At the hybrid DFT (HSE06) level, HfTi2C3 (space group P-3m1) shows a calculated band-gap energy of 0.00 eV. At the DFT (PBEsol) level, IrAlF6 (space group R-3) shows a formation energy from the elements of -2.35 eV atom⁻¹. At the MACE-MPA-0+D3(BJ) (machine-learned potential) level, Sr3SSe2 (space group P-3m1) shows a K_0 of 48 GPa. According to LAK, CoPtSi4 (space group P4/mmm) (at 6 GPa) has a V/N of 13.8 A^3/atom. At the GLLB-SC level, CaMg2P2 (space group P-3m1) shows a directional harmonic mean hole mass ⟨1/m_h*⟩⁻¹ of 0.430 m_e. According to hybrid DFT (HSE06), RbCu3TeSe (space group P3m1) has a calculated lowest direct band-gap energy E_dir of 2.607 eV. At the MACE-MPA-0 (machine-learned potential) level, Ag3In2GaO6 (space group C2/m) shows a V/N of 14.5 A^3/atom. At the DFT (PBEsol) level, ordered Ga0.25In0.75As (space group P-3m1) (+4.5% shear strain between [1-100] and [0001]) (remark: doubtful) shows a mean density of states in a window of roughly ±0.2 eV centred on E_F of 0.421 states/eV per atom.